{"formula": "Cu2ZnSiSTe3", "sg": "Cm, no. 8", "xc": "PET-MAD-S 1.6 (machine-learned potential)", "volume [Å³/atom]": 24.2}
{"formula": "SnGeS4", "sg": "P2_1, no. 4", "xc": "GGA-PBEsol", "remark": "doubtful", "hole mass (harmonic mean over directions) [m_e]": 1.511}
{"formula": "ScNi4In", "sg": "Cmmm, no. 65", "xc": "MACE-MPA-0 (machine-learned potential)", "formation energy [eV/atom]": -0.25}
{"formula": "TiAgGa", "sg": "Amm2, no. 38", "xc": "DFT-LDA", "formation energy [eV/atom]": -0.26}